Simulation summary

1. cubic intermetallic LaHg2Tl (Fm-3m, no. 225): PBEsol+D3(BJ) density of states within about 0.4 eV of the Fermi level 0.461 states/eV per atom